DFT results

crystal  method  remark  ΔE_rxn (species adsorbed separately) [eV]
surface reaction cyclo[CH2CH2CH2CH2CH2](ads) → cyclo[CH2CH2CH2CH2CH](ads) + H(ads) on Rh(111)  RPBE//rev-vdW-DF2  not checked against measurements  0.35
reaction Mo(EtCp)2* → Mo(EtCp)* + (EtCp)* on Mo(110)  rev-vdW-DF2  this method puts whole depositions too far uphill  0.01